Simulation summary

PBEsol predicts that NiTi7 [#229] has a mean atomic volume of 15 Å3/atom.